Calculated properties

compound & functional & remark & adsorption energy from the isolated gas-phase atom, surface-incorporated or rearranged configuration [eV] \\
\hline
single W adatom on a single pseudomorphic layer of Ru on Cu(111) & GGA-PBEsol & the same calculation in r2SCAN+rVV10 missed its lab check on metal adatoms; the added element's arrangement is assumed; one such structure, met by chance & -8.813 \\
single Co adatom on Al(111) with 0.25 ML Ti substituted into the top layer & r²SCAN+rVV10 & this method missed its lab check on metal adatoms; functionals disagree on its spin; the added element's arrangement is assumed; one such structure, met by chance & -4.434 \\